Computed values

[PBE] ordered Rb2Se0.25S0.75 (space group Pm-3m): direction-averaged optical dielectric constant = 3.224, direction-averaged n(0) = 1.796, signed birefringence (n_ε − n_ω) = 0.000
[SevenNet-0 (machine-learned potential)] ordered MoTe1.5Se0.5, nanosheet (remark: doubtful): ΔE_mix vs. isostructural 2D MoTe2 and 2D MoSe2 = -9.586 meV/atom
[GFN1-xTB (tight binding)] Si4GeC2Sn (space group Cm): DOS within ~0.4 eV of E_F = 0.140 states/eV per atom, E_mix (ref. Si4Ge3Sn and Si4C3Sn, both P3m1) = 209.1 meV/atom
[PBE] (001)-oriented Na2CdSnS4 surface (space group I-42m), t_film = 9.9 Å: theoretical E_g (direct) = 0.427 eV
[PBE+D3(BJ)] KSbS2 (space group C2/c), (001) surface, 11.9 Å film: EA = 3.4 eV
[r2SCAN] KCNS (space group Pbcm): E_f = -0.6 eV per atom [measured: formation enthalpy -200.16 kJ/mol, or -0.51863 eV/atom (298 K)]
[PBEsol] TiMoSi2 (space group P21/m), (010) surface, 6.0 Å film: nearest-neighbor distance averaged over all atoms = 2.434 Å, geometric slab thickness excluding atomic radii = 4.173 Å, minimum interatomic distance = 2.389 Å
[PBEsol] (11-20)-oriented Sn3SeTe2 surface (space group P-3m1), t_film = 4.5 Å: theoretical E_g (direct) = 1.159 eV
[PET-OMat-S (machine-learned potential)] Ta3Hf4TiSi8 (space group Pmm2): cell volume per atom = 17 Å^3/atom
[LAK] (001)-oriented α-cristobalite germanium dioxide surface, t_film = 5.5 Å: EA = 5.9 eV
[PBE+D3(BJ)] MoVS2Se2 (space group P3m1), neutral v_S defect (next to 3 Mo), supercell of 24 atoms: DOS within ~0.4 eV of E_F = 0.357 states/eV per atom, degree of spin polarisation around E_F = -16.54 %, total spin moment per cell = 3.271 μB, maximum local spin moment = 0.732 μB
[optB88-vdW] (100)-oriented LiBiSeTe surface (space group Pmn21), t_film = 6.7 Å: EA = 4.5 eV
[LDA] bismuth selenide (space group Pnma), neutral F_i defect, supercell of 40 atoms, under bismuth-rich conditions (remark: doubtful: it includes the strain energy of another functional's geometry): formation energy E_f = -2.5 eV
[LDA] (010)-oriented Cd2ZnSTe2 surface (space group Cm), t_film = 4.4 Å: EA = 3.8 eV
[HSE06] CsRbZrCl6 (space group F-43m): theoretical width of the largest electronic gap close to E_F = 5.036 eV, theoretical energy gap between occupied and unoccupied states = 5.036 eV
[PBEsol] orthorhombic molybdenum digermanide, Si_Ge defect (10-fold site), x_Si = 6.25%: lattice parameter a = 6.307 Å, length of lattice vector b = 3.427 Å, c lattice constant = 8.543 Å, mean distance between the dopant and its 10 nearest neighbours = 2.756 Å, ΔV/V (per-atom volumes) = -0.560 %
[revPBE] (010)-oriented ordered Hf0.5Ti0.5Si surface (space group Pmc21), t_film = 5.1 Å: DOS within ~0.2 eV of E_F = 1.043 states/eV per atom
[PET-MAD-S 1.6 (machine-learned potential)] LiMg2 (space group R32): E_f = 0.0 eV per atom
[r2SCAN] rock-salt NbC (space group Fm-3m), (001) surface, 6.7 Å film: work function φ = 3.5 eV [measured: NbC (Fm-3m): work function 4.02 eV (298 K)]
[PBEsol] Hf2ZrTiO8 (space group I-4), neutral O vacancy (4-fold site), 24-atom cell, from the pure elements: formation energy E_f = 5.8 eV
[r2SCAN] ordered Ge0.5Si0.5O2 (space group C2221): cell volume per atom = 14 Å^3/atom
[PET-OMat-S (machine-learned potential)] (110)-oriented CsCl-type NiMn surface, t_film = 12.2 Å: E_surf = 1.8 J/m²
[HSE06@PBE] (11-20)-oriented MgCd2Te3 surface (space group P3m1), t_film = 4.7 Å: theoretical band gap = 2.9 eV
[HSE06@PBE] (010)-oriented InAlGa2S6 surface (space group Cm), t_film = 3.7 Å: VBM depth below vacuum = 6.4 eV